Computed values

HgInGaTe4 [I-4] | r²SCAN | calculated largest spacing between adjacent energy levels near the Fermi level 1.046 eV | calculated occupied-unoccupied gap 1.046 eV
NaLaScNbO6 [C2/m] | PBE | calculated largest spacing between adjacent energy levels near the Fermi level 3.063 eV | calculated occupied-unoccupied gap 3.063 eV